First-principles data

intermetallic TaRhAl2 (P4/mmm, no. 123); r2SCAN; volume 14.8 Å³/atom
Ba4OSe2S (Imma, no. 74); r2SCAN+rVV10 shifted to the HSE06 gap; refractive index at 589 nm (along a) 2.27; refractive index at 589 nm (along b) 2.29; refractive index at 589 nm (along c) 2.26
Ca2Ni3PdGe4 (calcium nickel palladium germanide) (P-4m2, no. 115); r2SCAN; mean Bader basin volume (Ca) 13.1 Å³; mean Bader basin volume (Ni) 15.4 Å³; mean Bader basin volume (Pd) 19.8 Å³; mean Bader basin volume (Ge) 18.6 Å³
intermetallic Nb13Pd3 (Amm2, no. 38); r2SCAN; states at the Fermi level per eV per atom of its element (Nb 4d) 0.81; states at the Fermi level per eV per atom of its element (Pd 4d) 0.37
NiNpAsN (P4/nmm, no. 129); r2SCAN; states at the Fermi level 0.68 per eV per atom
LiRh3Si2 (lithium rhodium silicide) (P-3m1, no. 164); r2SCAN; mean Bader basin volume (Li) 2.7 Å³; mean Bader basin volume (Rh) 16.6 Å³; mean Bader basin volume (Si) 10.3 Å³
MgH4C4O6 (C2/c); r2SCAN; electron effective mass 3.90 m_e
LiAcNp2N4 (Cmcm); r2SCAN; calculated band gap with spin-orbit coupling 0.00 eV